DFT results

NbReS3Te (P3m1)
functional: vdW-DF-C09
density of states within about 0.2 eV of the Fermi level: 0.951 states/eV per atom